Within PBEsol, a free-standing 2D crystal of BiSb3Te4Se2 is found to have an alloy formation energy referenced to the corresponding BiSb3Te6 and BiSb3Se6 sheets of 12.02 meV atom⁻¹.